We ran rVV10 on Pt2Si2SO5 (space group Cm) and found that its formation energy is -1.34 eV/atom.